When Sc4ZrRh5 [P4/mmm] is calculated with r2SCAN+D3(BJ), the formation energy is -1.06 eV/atom.
We ran DFT-PBEsol on CaHgBr2 [R-3m] and found that its formation energy is -1.54 eV/atom.
We ran SG4 on Sr2Al3 [Cmcm] and found that its formation energy is -0.15 eV/atom.
When Ti3RuPd4 [P4/mmm] is calculated with r2SCAN+D3(BJ), the formation energy is -0.69 eV/atom.